Calculated properties

Vacancy-trapped chlorine in V [Im-3m] was studied in r2SCAN (remark: not checked against measurements; run without spin, though r2SCAN would give the crystal moments), where its log10 of the vacancies per host atom needed to trap half of the Cl (100 °C) equals -33.8, its log10 of the vacancies per host atom needed to trap half of the Cl (400 °C) equals -19.4 and its log10 of the vacancies per host atom needed to trap half of the Cl (800 °C) equals -12.7.
Within r²SCAN-D4//ωB97X-D3(BJ), the gas-phase dissociative ionization e⁻ + SeH(NHtBu) → SeH + NHtBu⁺ (rearranged) + 2 e⁻ (remark: not checked against measurements) is found to have a thermochemical threshold energy at 0 K of 7.10 eV.
The O$_{N}$–Al$_{Si}$ center in sinoite (Si$_{2}$N$_{2}$O) (charge +1, spin 1/2, about C1 symmetry, nucleus: Al with 2 O at 1.67 to 1.85 Å and 2 N at 1.78 to 1.90 Å, part of the defect, 1.9 Å from the atom with the most spin) was studied in r²SCAN on HSE06 geometries (remark: the isotropic part lacks core polarization), where its isotropic ²⁷Al hyperfine coupling a equals -23.7 MHz and its axial ²⁷Al hyperfine coupling b (A∥ = a + 2b) equals 0.50 MHz.
A Zn atom (bonded to 4 O; to 5 O without the defect; 2.86 Å from the defect) at interstitial H (charge -1; as H on metal; nearest metals Ga at 1.6 Å, In at 2.1 Å, Zn at 2.9 Å, Zn at 3.4 Å and Zn at 3.4 Å) in amorphous indium gallium zinc oxide with an atomic ratio of In:Ga:Zn = 1:2:1 was studied in HSE06 on r²SCAN geometries (remark: such values missed their lab check; a learned potential made the glass; usually not the lowest form at this charge; includes a lasting rearrangement of the glass), where its quadrupole coupling C_Q of ⁶⁷Zn equals -14.8 MHz.
Within LAK on r²SCAN geometries, an O atom (bonded to 1 In and 2 Ga; 3.16 Å from the defect) at interstitial H (charge +1; as a hydroxyl; nearest metals Ga at 2.4 Å, Ga at 2.5 Å, Ga at 2.6 Å, Ga at 2.8 Å and Ga at 3.1 Å) in amorphous In-Ga mixed oxide with a molar In-to-Ga ratio of 1:5 (remark: such values missed their lab check; a learned potential made the glass; includes a lasting rearrangement of the glass) is found to have a quadrupole coupling C_Q of ¹⁷O of 5.95 MHz.
The V$_{Co}$–W$_{Co}$ center in alpha-Co (in the lowest form on its migration path) was studied in PBEsol (remark: the same calculation in RPBE missed its lab check), where its relaxation volume equals 0.2 Å³.
The Cl$_{O}$–Ca$_{Zr}$ center in monoclinic ZrO$_{2}$ [P2$_{1}$/c] (charge 0, spin 1/2, on the O site with 3 Zr at a mean 2.09 Å, about C1 symmetry, nucleus: Ca with 6 O at 2.17 to 2.44 Å and 1 Cl at 2.59 Å, part of the defect, 2.31 Å from the atom with the most spin) was studied in HSE06 (remark: this charge is never the stable one; the isotropic part lacks core polarization), where its principal ⁴³Ca hyperfine value (smallest in size) equals 1.95 MHz, its principal ⁴³Ca hyperfine value (middle in size) equals 2.99 MHz and its principal ⁴³Ca hyperfine value (largest in size) equals 3.14 MHz.
Within HSE06, the V$_{In}$–Ga$_{In}$ center in cubic In$_{2}$O$_{3}$ (on the In site with 6 O neighbours at a mean 2.19 Å and the In site with 6 O neighbours at a mean 2.19 Å, net spin 2 μB at charge +1 and 1 μB at charge 0) (remark: the same atoms are lower as another defect; the host also self-traps holes; such energies were too low in their lab check) is found to have a vertical photoionization energy (hole release from charge +1) of 1.94 eV.
The Mg$_{Al}$–Be$_{Al}$ center in AlN (aluminum nitride) (charge -1, spin 1/2, about Cs symmetry, nucleus: N with 1 Be at 1.85 Å and 3 Al at 1.87 to 1.88 Å, 2.77 Å from the atom with the most spin) was studied in HSE06, where its net p spin on the atom (in its PAW sphere) equals 0.089 electrons.
Within binary-encounter-Bethe (BEB) theory on G0W0 levels//ωB97X-D3(BJ), gaseous Mo(OMe)4 (name: tetramethoxomolybdenum) (remark: not checked against measurements; a ground state's spin is unsure) is found to have a peak total electron-impact ionization cross section of 25.9 Å² and an electron energy at the peak of the ionization cross section of 80 eV.
Within DD-PBE0 on HSE06 geometries, Hf$_{C}$ in cubic diamond (C) (charge +1, spin 1/2, about Cs symmetry, nucleus: C with 4 C at 1.51 to 1.55 Å, 2.19 Å from the atom with the most spin, mean of 2 alike) is found to have an isotropic ¹³C hyperfine coupling a of 6.62 MHz, an axial ¹³C hyperfine coupling b (A∥ = a + 2b) of 2.31 MHz and a net spin on the atom (in its Voronoi cell) of 0.014 electrons.
the dissociation step *CH$_{2}$C → *CH$_{2}$ + *C on the Al-terminated (100) facet of NiAl was studied in RPBE//rev-vdW-DF2, where its activation barrier from the adsorbed reactant equals 1.47 eV.
Within RPBE//r²SCAN+rVV10, initially bare Ru(10-10), after adsorbing 17.4 N per nm² (0.92 nm² cell) (remark: a rebuilt layer, which a real surface needn't reach; r2SCAN+rVV10 missed its lab check on level shifts; r2SCAN+rVV10's magnetism here may be an artefact) is found to have a work function of 5.12 eV and a change in work function from the unmodified surface of 0.55 eV.
Within r²SCAN-D4//ωB97X-D3(BJ), the gas-phase dissociative electron attachment e⁻ + Se(NH2)(OtBu) → Se(OtBu) + NH2⁻ (remark: not checked against measurements) is found to have a thermochemical threshold energy at 0 K of 1.86 eV.
Within RPBE on r²SCAN geometries, cobalt diffusion by exchange with a vacancy in RhSi (rhodium silicide) [Pnma] (on Rh's site, paired with a vacancy of Rh, axes b < a < c) (remark: not checked against measurements; an upper bound; activation energies built on it missed their lab check) is found to have a migration barrier (along [010]) of 2.67 eV, a upper bound on the migration barrier (within the (001) plane) of 2.69 eV, a upper bound on the migration barrier (in all three dimensions) of 2.91 eV and a top of the highest hop in which the guest moves (above the lowest guest-vacancy pair) of 2.67 eV.
One triplet O2 molecule in amorphous Ga$_{2}$O$_{3}$ network (at one cell's lowest site, centred 2.13 Å from the nearest atom of the undisturbed glass, closest contact O to O 2.50 Å) was studied in r²SCAN on r²SCAN+rVV10 geometries (remark: not checked against measurements; a learned potential made the glass; bonds of the glass change; the search can miss sites where the gas takes an electron or reacts), where its solution energy (from the free gas, negative if bound) equals 0.94 eV.
one Ar atom on free-standing monolayer 1H-WS2 with a vacancy of one W and three of its S neighbours (cut from the upper face) was studied in transition-state theory on rev-vdW-DF2 on r²SCAN+rVV10 geometries (remark: not checked against measurements; the defect has reconstructed, with an atom moved to another site; rough, by a factor of ten or more; no tunnelling), where its log10 of the rate of crossing the barrier through the sheet in s⁻¹ (per opening, from the gas at 1 bar, 25 °C) equals -60.0 and its log10 of the rate of crossing the barrier through the sheet in s⁻¹ (per opening, from the gas at 1 bar, 400 °C) equals -23.2.
Within r²SCAN molecular dynamics, the recoil ejection of Cl from the surface of monoclinic HfO$_{2}$(-111), initially bare, with 0.8 HCl per nm² added (kick along the outward normal to the Cl atom, which has 3 Cl-Hf bonds to the surface and is outermost, 1.31 nm² cell at 0 K) (remark: not checked against measurements; it probably comes clear as an ion, and the cost of making it neutral is counted; from the kinematics of one elastic head-on hit from behind, so not a sputtering threshold) is found to have a minimum He ion energy to give the threshold recoil of 16.6 eV, a minimum Ne ion energy to give the threshold recoil of 6.55 eV, a minimum Ar ion energy to give the threshold recoil of 6.08 eV, a minimum Kr ion energy to give the threshold recoil of 7.25 eV, a minimum Xe ion energy to give the threshold recoil of 9.04 eV and a minimum electron energy to give the threshold recoil of 89.9 keV.
Within PBEsol ΔSCF on r²SCAN geometries, a Mo atom (bonded to 1 O at 2.23 Å, 9 Mo at 2.65 to 3.32 Å and 1 Al at 2.71 Å; bonded to the added Al; in the electrode's outer plane) at Al on Mo's site (in the electrode's outer plane) in a stack of monoclinic HfO$_{2}$(010) film contacted on both sides by Mo(110) (remark: atoms' shifts narrowly missed their lab check; one small model of the interface) is found to have a core-level Mo 3d5/2 binding energy (from the Fermi level, calibrated to one measured line) of 228.11 eV, a core-level Mo 3d binding-energy shift (relative to the mean line inside the electrode without the defect) of -0.07 eV, an initial-state part of the Mo 3d shift (relative to the mean line inside the electrode without the defect) of 0.04 eV and a final-state (screening) part of the Mo 3d shift (relative to the mean line inside the electrode without the defect) of -0.11 eV.
An O atom (neighbours Ga at 1.82 Å (which has 4 O), Ga at 1.89 Å (5 O), Zn at 1.97 Å (5 O)) in amorphous indium gallium zinc oxide with an atomic ratio of In:Ga:Zn = 1:3:2 (defect-free, quenched sample 6, 1 eV broadening, energy scale calibrated to ZnO's measured peak) was studied in LAK with a full core hole on r²SCAN geometries (remark: not checked against measurements; a learned potential made the glass), where its peak cross-section of the O K-edge absorption (1st of 3 peaks) equals 1.25 Mb, its peak cross-section of the O K-edge absorption (2nd of 3 peaks) equals 0.49 Mb and its peak cross-section of the O K-edge absorption (3rd of 3 peaks) equals 0.60 Mb.
Within HISS, substitutional F on the O site in amorphous Ga-Zn-O (Ga:Zn = 1:2) (remark: a learned potential made the glass; not checked against measurements) is found to have a standard deviation over sites of the Fermi level, counted upwards from the conduction band minimum, at which the ion takes two electrons and parts into a neutral O vacancy and a distant ion (charge +1) of 0.25 eV.
The band of the symmetric P-H stretch of PH2 bonded to Si (one mode per cell) at the reacting site after the step PH3(g) → PH2* + H* (at the two atoms of one dimer (bare Si and bare Si)) on clean Si$_{0.25}$Ge$_{0.75}$(001) (2 × 1) (2.5 nm² cell) was studied in rev-vdW-DF2 (remark: not checked against measurements; the product may have lower forms), where its infrared intensity (per cell, field normal to the surface) equals 0.5 km/mol.
Within LDA, rock salt AlN with In on 8.33% of the cation sites and Gd on 8.33% of the cation sites (stress-free, one quasi-random Al40In4Gd4N48 cell) (remark: the same calculation in r2SCAN+rVV10 missed its lab check) is found to have an energy relative to the wurtzite phase of 340.5 meV per formula unit.
Within rev-vdW-DF2//r²SCAN+rVV10, the reaction H(surface) + 1/2 Br2(g) → Br(surface) + 1/2 H2(g) on H-terminated 4H-SiC(000-1) (one H per top C) with 12.2 H per nm² replaced by Br (0.98 nm² cell) (remark: r2SCAN+rVV10 missed its lab check on metals; a rebuilt layer, which a real surface needn't reach; on the hexagonally stacked one of this polytype's two terraces) is found to have a mean reaction energy (from zero up to this coverage) of 0.79 eV.
Te$_{O}$ in ZnO (zinc oxide) (charge +1, spin 1/2, about C1 symmetry, nucleus: Zn with 3 O at 1.93 to 1.94 Å and 1 Te at 2.53 Å, 2.53 Å from the atom with the most spin) was studied in r²SCAN on HSE06 geometries (remark: the isotropic part lacks core polarization), where its isotropic ⁶⁷Zn hyperfine coupling a equals -12.3 MHz and its axial ⁶⁷Zn hyperfine coupling b (A∥ = a + 2b) equals 3.45 MHz.
Within harmonic transition-state theory on rev-vdW-DF2, the dissociation of adsorbed CH$_{3}$CH(CH$_{3}$)OH into adsorbed CH$_{3}$CH(CH$_{2}$)OH and H on the Ir(111) surface precovered with 1.9 MeCp ligands per nm² (1.61 nm² cell) (remark: this method missed its lab check on clean surfaces' barriers; may be too fast, as any rise to the separated fragments isn't counted) is found to have a log10 of the forward rate constant in s⁻¹ (200 °C) of 4.8, a log10 of the forward rate constant in s⁻¹ (300 °C) of 6.0 and a log10 of the forward rate constant in s⁻¹ (400 °C) of 6.8.
O$_{As}$ in Al$_{4}$Sb$_{3}$As [P-43m] (an ordered alloy) was studied in HSE06, where its distance from the O atom to its nearest neighbour, Al (charge +1) equals 1.93 Å, its displacement of the O atom from the lattice site (charge +1) equals 0.67 Å, its distance from the O atom to its nearest neighbour, Al (charge -1) equals 1.86 Å and its displacement of the O atom from the lattice site (charge -1) equals 0.89 Å.
HfO$_{2}$:Tb (Pca2₁, 12.5% cation-site substitution, 3.12% of O sites vacant for charge balance) (stress-free, one quasi-random Hf28Tb4O62 cell, uniform polarization reversal with oxygen crossing the cation planes, through Pbcm) was studied in PBEsol (remark: the same calculation in r2SCAN+rVV10 missed its lab check; real films switch at far lower fields), where its intrinsic coercive field from the path's steepest slope (forward) equals 22.5 MV/cm and its intrinsic coercive field from the path's steepest slope (backward) equals 29.2 MV/cm.
the reaction Rh(C2H4)2(acac)* + O* → Rh(CH3C(O)CHC(CH2)O)(C2H4)2* + OH* on Rh(111) precovered with 7.6 O per nm² (1.57 nm² cell, acac: acetylacetonate) was studied in r²SCAN+rVV10//rev-vdW-DF2 (remark: the same calculation in rev-vdW-DF2 missed its lab check on clean surfaces' barriers; the layer has a lower arrangement that the search missed; the layer rearranges into a higher form than its reference, and a lower one may exist; the search may have missed a lower arrangement of the layer; the slab's lower magnetic state isn't used), where its activation barrier from the separately adsorbed reactants equals 0.89 eV.
gaseous Al(tBu)Cl2 (name: (tert-butyl)dichloroaluminium) was studied in G0W0@ωB97X-D3(BJ)//ωB97X-D3(BJ), where its binding energy of occupied level 1 (counted from the highest, with levels of like energy grouped) equals 9.9 eV.
Within ωB97M-V/C-PCM//B3LYP-D4, the reaction of H$_{3}$O⁺(aq) with the SiGe model cluster GeH(OH)$_{2}$-SiH$_{3}$ that hydrolyzes the Ge–Si bond (3 further explicit waters, etchant at 1 mol/L, dissociative path) (remark: this method missed its lab check; the change with temperature is unreliable; probably too high, as the hydronium must stay beside the bond; ωB97M-V's barriers for Ge and SiGe are far above those from measured etch rates) is found to have a log10 of the Eyring rate per bond in s⁻¹ (80 °C, 1 mol/L of etchant) of -19.9 and a log10 of the Eyring rate per bond in s⁻¹ (160 °C, 1 mol/L of etchant) of -15.7.
the reaction SiCl3I* → SiCl3* + I* on Mo/Si-terminated tetragonal MoSi2(110) was studied in RPBE//rev-vdW-DF2 (remark: not checked against measurements), where its reaction energy (each species adsorbed separately) equals -0.50 eV.